Computed values

HfTa2C3 [Immm], (001) surface, 14.4 Å film by r2SCAN meta-GGA → surface energy 3.9 J/m²
K3Na2Cl5 [Immm] by GGA-PBEsol → lowest optical phonon at the zone centre (negative if imaginary) 50.90 cm⁻¹, mean electronic relative permittivity 2.457
cubic Ca$_{6}$AsNSb$_{2}$ [Fm$\bar{3}$m, #225] by GGA-PBEsol → formation energy -1.1 eV per atom
CdInGaSe4 [I-4] by PET-OMAD-S+D3(BJ) (machine-learned potential) → volume 25 Å³ per atom
WMo2N3 [P-6m2] by GGA-PBEsol → volume 10 Å³ per atom
trigonal ordered Cd$_{0.75}$Zn$_{0.25}$S [P3m1, #156], neutral cadmium monovacancy (site 3 of 3), (0001) biaxial strain ε = -2.4% (indexed on the ordered crystal's axes), 32 atoms per cell by RPBE → computed widest gap near the Fermi level 1.698 eV, computed gap between filled and empty levels 0.000 eV
trigonal gallium indium nitride (Ga$_{2}$InN$_{3}$) [P$\bar{3}$m1, #164], neutral fluorine interstitial, 24-atom supercell, referenced to the pure elements by GGA-PBEsol → formation energy 1.8 eV
monoclinic yttrium scandium indium nitride (Y$_{3}$Sc$_{2}$In$_{3}$N$_{8}$) [Pm, #6], zirconium substitutional on scandium (site 2 of 2), substitution level 1/4 by GGA-PBE → lattice constant a 6.461 Å, lattice constant b 3.722 Å, lattice constant c 11.01 Å, mean distance from the doped site to its 4 nearest neighbours 2.135 Å, change in volume per atom 0.759 %
hexagonal Mn$_{3}$Co$_{3}$As$_{2}$P [P$\bar{6}$, #174] by MACE-MPA-0 (machine-learned potential) → formation energy -0.4 eV per atom
orthorhombic ordered Ta$_{0.5}$Nb$_{0.5}$N [Pmm2, #25], carbon substitutional on nitrogen (next to 2 Nb and 4 Ta), 12.5% C-doped by GGA-PBEsol (remark: doubtful) → density of states within about 0.4 eV of the Fermi level 0.238 states/eV per atom
Al2InGa3As4N2 [Cm] by AM05 → computed band gap 0.8 eV
tetragonal cadmium zinc sulfide (CdZn$_{2}$S$_{3}$) [I$\bar{4}$m2, #119], (100)-oriented surface, t$_{film}$ = 7.9 Å by RPBE → ionization energy 5.9 eV
orthorhombic tantalum oxide (Ta$_{2}$O$_{5}$) [Cmmm, #65], nitrogen substitutional on oxygen (site 3 of 3), 5% N-doped by GGA-PBE → net spin moment of the cell 1.001 μB
rhombohedral Mg$_{2}$AsI (11$\bar{2}$0) surface [R3m, #160], t$_{film}$ = 8.8 Å by GGA-PBEsol → surface energy 0.3 J/m²
beta-Si$_{3}$N$_{4}$ (0001) surface, t$_{film}$ = 4.4 Å by PBE+D3(BJ) → ionization energy 6.0 eV
monoclinic PtCu$_{6}$ intermetallic [C2/m, #12], (100)-oriented surface, t$_{film}$ = 4.3 Å by GGA-PBE → density of states within about 0.2 eV of the Fermi level 0.390 states/eV per atom
tetragonal Zn$_{2}$SiGeAs$_{4}$ [I$\bar{4}$, #82] by GGA-PBE → bulk modulus 64 GPa
monoclinic ordered Sn$_{0.25}$Si$_{0.25}$Ge$_{0.5}$ [Pm, #6], gallium substitutional on silicon (site 1 of 3), substitution level 1/6 by DFT-LDA (remark: doubtful) → substitution energy 0.0 eV
tetragonal yttrium scandium nitride (YScN$_{2}$) [P4/mmm, #123], (110)-oriented surface, t$_{film}$ = 7.0 Å by r2SCAN meta-GGA → ionization energy 3.2 eV
orthorhombic RuCoCuAl$_{3}$ intermetallic [Amm2, #38], (010)-oriented surface, t$_{film}$ = 4.1 Å by GGA-PBEsol (remark: doubtful: it includes the strain energy of another functional's geometry) → surface energy 2.1 J/m²
SnC7 [P-43m], Al substituting for Sn, 1 in 4 by GGA-PBE → substitution energy -4.0 eV
hexagonal WTaS$_{2}$Se$_{2}$ [P$\bar{6}$m2, #187], neutral selenium monovacancy, 24-atom supercell, referenced to the pure elements by PET-OMat-S (machine-learned potential) (remark: doubtful: it includes the strain energy of another functional's geometry) → formation energy 2.1 eV
monoclinic ordered Sn$_{0.1}$Si$_{0.9}$ [Cm, #8], neutral tin-on-silicon antisite (site 1 of 9), Si-rich case, periodic cell with 30 atoms by GGA-PBEsol → formation energy -0.3 eV
monoclinic bismuth antimonide (Bi$_{3}$Sb) [Cm, #8], (010)-oriented surface, t$_{film}$ = 9.1 Å by GGA-PBE → electron affinity 4.2 eV
GeO$_{2}$, slab model of the (001) surface, ca. 7 Å thick by HSE06@PBE → computed band gap 2.0 eV
orthorhombic aluminum indium nitride (Al$_{2}$InN$_{3}$) [Cmc2$_{1}$, #36], neutral nitrogen monovacancy (3-fold site), 48-atom supercell, referenced to the pure elements by SevenNet-l3i5 (machine-learned potential) → formation energy 4.7 eV
cubic niobium lead silicide (Nb$_{6}$PbSi) [Pm$\bar{3}$, #200] by GGA-PBE → volume 18 Å³ per atom
rutile TiO$_{2}$ (001) surface, t$_{film}$ = 8.8 Å by DFT-LDA → computed smallest direct gap 2.519 eV; vs expt.: bulk TiO2 (rutile, P42/mnm): smallest direct gap = 3.2 eV
rhombohedral GaBNSb [R3m, #160], zinc substitutional on boron, substitution level 1/7 by rev-vdW-DF2 → lattice constant a 3.515 Å, lattice constant c 17.77 Å, mean distance from the doped site to its nearest neighbour 1.938 Å, change in volume per atom 3.005 %
tetragonal hafnium nickel silicide (HfNi$_{2}$Si$_{2}$) [I4/mmm, #139], (100)-oriented surface, t$_{film}$ = 9.3 Å by WC → density of states within about 0.2 eV of the Fermi level 0.699 states/eV per atom
monoclinic titanium tantalum niobium silicide (TiTaNbSi$_{6}$) [P2, #3] by r2SCAN meta-GGA → lattice constant a 4.769 Å, lattice constant b 6.563 Å, lattice constant c 4.752 Å, density 6.313 g/cm³, mean distance to the nearest neighbour 2.560 Å, mean distance from Nb to its 10 nearest neighbours 2.694 Å
monoclinic lithium aluminum gallium oxide (Li$_{3}$Al$_{2}$GaO$_{6}$) [C2/m, #12], (010)-oriented surface, t$_{film}$ = 8.5 Å by GGA-PBE → computed smallest direct gap 3.458 eV